First-principles data

LaAu₂Si₂ (space group I4/mmm, tetragonal) by r2SCAN => colour CIELAB (L*) 78, colour CIELAB (a*) -2, colour CIELAB (b*) 0.00, colour CIELAB (C*) 2
ZnSn₂F₆ (space group P2₁/c, monoclinic) by r2SCAN => elastic constant (C44) 11.2 GPa, elastic constant (C55) 8.0 GPa, elastic constant (C66) 7.2 GPa, elastic constant (C15) 2.9 GPa, elastic constant (C25) 0.2 GPa, elastic constant (C35) 4.3 GPa
Ti₂RhIr (space group Cmcm, orthorhombic) by r2SCAN => interband ε2 (3 eV) 26, interband ε2 (5 eV) 14
Zr4MoAu3 (space group P4/mmm) by r2SCAN => calculated band gap with spin-orbit coupling 0.00 eV